First-principles data

[DFT (PBEsol)] AsPaTe (P4/nmm, #129): softest optical mode frequency at q = 0 (negative if unstable) = 55.12 cm-1
[PET-OMat-S (machine-learned potential)] Be₃PbS₄ (P4̄3m, #215): softest optical mode frequency at q = 0 (negative if unstable) = 101.8 cm-1
[hybrid DFT (HSE06)] Cr4Sn (I4/m): softest optical mode frequency at q = 0 (negative if unstable) = 190.3 cm-1
[SevenNet-0 (machine-learned potential)] L21 CuNi₂Sn: softest optical mode frequency at q = 0 (negative if unstable) = 130.6 cm-1
[PET-OMAD-S (machine-learned potential)] Cd₂MgTe₄Zn (P3m1, #156): softest optical mode frequency at q = 0 (negative if unstable) = 24.49 cm-1
[SevenNet-l3i5 (machine-learned potential)] HfSi₂Zr (P4/mmm, #123), +1% [100] uniaxial strain: softest optical mode frequency at q = 0 (negative if unstable) = 80.15 cm-1
[PET-MAD-S 1.6 (machine-learned potential)] Hg3PdGa2Al3 (P-62m): softest optical mode frequency at q = 0 (negative if unstable) = 35.27 cm-1
[DFT (PBEsol)] Mg2ZnAl (Amm2): softest optical mode frequency at q = 0 (negative if unstable) = 101.1 cm-1
[SevenNet-0 (machine-learned potential)] AuCaPd (Imma, #74): softest optical mode frequency at q = 0 (negative if unstable) = 26.37 cm-1
[PET-OMat-S (machine-learned potential)] CoCr₃ (Cmcm, #63): softest optical mode frequency at q = 0 (negative if unstable) = 125.9 cm-1
[DFT (PBEsol)] AgCrTe₂ (R3̄m, #166): softest optical mode frequency at q = 0 (negative if unstable) = 43.69 cm-1
[PET-MAD-S 1.6+D3(BJ) (machine-learned potential)] AgAuSSe₂Si (P2₁, #4) (remark: doubtful: it relaxed to a cell whose proportions differ from the given one's by over 8%): softest optical mode frequency at q = 0 (negative if unstable) = 21.10 cm-1